{"formula": "orthorhombic Al3PSb2", "sg": "Imm2, #44", "xc": "HSE", "computed band gap [eV]": 1.46}
{"formula": "monoclinic SrZrP2O8", "sg": "C2/m, #12", "xc": "SOGGA", "mean electronic relative permittivity": 3.107, "long-wavelength refractive index (mean over directions)": 1.763}
{"formula": "tetragonal NbIr4", "sg": "I4/m, #87", "xc": "HISS", "volume [Å³/atom]": 14.5}
{"formula": "CaAlGa3O7", "sg": "P1", "xc": "HSE", "computed band gap [eV]": 4.79}
{"formula": "tetragonal Si4C3Ge", "sg": "I-42m, #121", "xc": "HSE", "computed band gap [eV]": 0.85}
{"formula": "orthorhombic InGa2Sb3", "sg": "Cmc21, #36", "xc": "GGA-PBEsol", "lowest optical phonon at the zone centre (negative if imaginary) [cm⁻¹]": 28.78, "mean lattice thermal conductivity at 300 K [W/(m K)]": 9.963, "mean lattice thermal conductivity at 300 K with a single isotope of each element [W/(m K)]": 10.04}
{"formula": "α-oxygen (O)", "case": "1.5 GPa", "xc": "HSE06+D3(BJ)", "net moment [μB/atom]": 1.00}
{"formula": "orthorhombic LaYCu2In6", "sg": "Amm2, #38", "xc": "PET-MAD-S 1.6 (machine-learned potential)", "energy of formation [eV/atom]": -0.42}
{"formula": "monoclinic TaNbAs4", "sg": "Cm, #8", "case": "+1.5% uniaxial strain parallel to [001]", "xc": "r²SCAN", "lattice constant a [Å]": 9.381, "lattice constant b [Å]": 3.409, "lattice constant c [Å]": 7.935, "density [g/cm³]": 8.675, "mean distance to the nearest neighbour [Å]": 2.607, "shortest distance from Ta to its first shell of neighbours [Å]": 2.667}
{"formula": "tetragonal MgTi2Pd3", "sg": "P4/mmm, #123", "xc": "r²SCAN", "density of states within about 0.2 eV of the Fermi level [states/eV per atom]": 1.016, "Drude plasma energy (mean over directions) [eV]": 4.976, "Drude plasma energy (in the basal plane) [eV]": 4.741, "Drude plasma energy (along c) [eV]": 5.415, "resistivity times mean free path, ρλ (mean over directions) [10⁻¹⁶ Ω m²]": 8.542, "resistivity times mean free path, ρλ (in the basal plane) [10⁻¹⁶ Ω m²]": 8.459}
{"formula": "tetragonal SrMnSn", "sg": "P4/nmm, #129", "case": "at the lattice parameters of BaMnSn", "xc": "HISS", "computed band gap [eV]": 0.30}
{"formula": "monoclinic TaW3", "sg": "P2/m, #10", "xc": "MACE-MPA-0 (machine-learned potential)", "energy of formation [eV/atom]": -0.08}
{"formula": "hexagonal ScAgGa", "sg": "P-6m2, #187", "case": "+1.5% uniaxial deformation along [1-100], cell otherwise fixed", "xc": "r²SCAN", "computed band gap [eV]": 0.00}
{"formula": "tetragonal Ba2ScLiO4", "sg": "P4/mmm, #123", "xc": "r²SCAN", "energy of formation [eV/atom]": -2.93}
{"formula": "cubic RuCuP", "sg": "F-43m, #216", "xc": "HSE12", "computed band gap [eV]": 0.00}
{"formula": "rhombohedral InGaTe2", "sg": "R-3m, #166", "xc": "MS1", "volume [Å³/atom]": 27.2}
{"formula": "trigonal Li2TiN2", "sg": "P-3m1, #164", "case": "at the lattice parameters of Li2HfN2", "xc": "GGA-PBEsol", "lowest optical phonon at the zone centre (negative if imaginary) [cm⁻¹]": -160.3, "mean electronic relative permittivity": 10.58, "long-wavelength refractive index (mean over directions)": 3.253}
{"formula": "tetragonal Rh3CuIn4", "sg": "P4/mmm, #123", "xc": "HSE", "volume [Å³/atom]": 16.5}
{"formula": "orthorhombic Ca2CuNi2", "sg": "Immm, #71", "xc": "AM05", "volume [Å³/atom]": 17.9}
{"formula": "MnZn3Te4", "sg": "P-42m", "case": "-1.6% biaxial strain in the (110) plane", "xc": "DFT-LDA", "net moment [μB/atom]": 0.00}
{"formula": "Sc2ZnAl3", "sg": "R-3m", "case": "+1.5% biaxial strain in the (0001) plane", "xc": "r²SCAN", "volume [Å³/atom]": 18.0}
{"formula": "orthorhombic In3Al2As5", "sg": "Imm2, #44", "xc": "DFT-LDA", "remark": "doubtful: it includes the strain energy of another functional's geometry", "energy of formation [eV/atom]": -0.31}
{"formula": "rhombohedral MgCaO2", "sg": "R-3m, #166", "case": "(0001) in-plane biaxial strain of -2.4%", "xc": "r²SCAN", "lowest optical phonon at the zone centre (negative if imaginary) [cm⁻¹]": 224.1, "mean electronic relative permittivity": 3.386, "long-wavelength refractive index (mean over directions)": 1.840, "birefringence (extraordinary less ordinary index)": 0.017}
{"formula": "tetragonal Ba4Hf3SnO12", "sg": "P4/mmm, #123", "xc": "r2SCAN-L", "volume [Å³/atom]": 14.4}
{"formula": "In2Ga3BN6", "sg": "Pmm2", "xc": "r2SCAN+SOC", "energy of formation [eV/atom]": -0.29}
{"formula": "trigonal KCdSbCl6", "sg": "P312, #149", "case": "under biaxial strain of -3% in the (0001) plane, other dimensions fixed", "xc": "r²SCAN", "remark": "without LO-TO splitting", "top optical phonon [cm-1]": 259}
{"formula": "orthorhombic SrCu3O4", "sg": "Cmmm, #65", "case": "-1% uniaxial strain parallel to [010]", "xc": "GGA-PBEsol", "remark": "doubtful; without LO-TO splitting", "top optical phonon [cm-1]": 557}
{"formula": "trigonal HgZn4Te5", "sg": "P3m1, #156", "xc": "SOGGA", "computed band gap [eV]": 0.42}
{"formula": "cubic iron(II,III) sulfide", "sg": "Fd-3m, #227", "case": "5 GPa", "xc": "GGA-PBEsol", "remark": "doubtful", "density of states within about 0.4 eV of the Fermi level [states/eV per atom]": 0.930, "spin polarisation near the Fermi level [%]": -34.61, "largest spin moment on one atom [μB]": 1.248}
{"formula": "tetragonal SrRhGa3", "sg": "I4mm, #107", "xc": "HSE", "volume [Å³/atom]": 20.4}
{"formula": "orthorhombic K2VI3F", "sg": "Immm, #71", "xc": "MS1", "remark": "doubtful: it includes the strain energy of another functional's geometry", "energy of formation [eV/atom]": -1.65}
{"formula": "trigonal BaSr2As2", "sg": "P-3m1, #164", "xc": "GGA-PBEsol", "Poisson's ratio (Hill average)": 0.290, "longitudinal speed of sound in a polycrystal [km/s]": 3.444, "transverse speed of sound in a polycrystal [km/s]": 1.873, "elastic Debye temperature [K]": 189.7}